- tetragonal AlZn3Mg4Ba2 [#115]: r2SCAN intraband plasma frequency 3.41 eV, rms electron group velocity at E_F 4.60 ×10⁵ m/s, figure of merit ρ_0λ 21.5 ×10⁻¹⁶ Ω m², lowest Drude plasma frequency 2.13 eV, highest plasma frequency ω_p in any direction 3.90 eV, resistivity–mean free path product along the best axis 16.8 ×10⁻¹⁶ Ω m²
- rhombohedral Y8Ge3Te4S [#166]: r2SCAN+rVV10 interband part of Im ε(ω) at a photon energy of 0.5 eV 4.4, interband part of Im ε(ω) at a photon energy of 0.75 eV 1.2, interband part of Im ε(ω) at a photon energy of 1 eV 1.8, interband part of Im ε(ω) at a photon energy of 1.25 eV 5.4, interband part of Im ε(ω) at a photon energy of 1.5 eV 8.5, interband part of Im ε(ω) at a photon energy of 2 eV 10